Simulation summary

When the (101) surface of Y5PtZn4 (P4/mmm) (6.9 Å film) is calculated with HSE, the density of states within about 0.2 eV of the Fermi level is 0.768 states/eV per atom.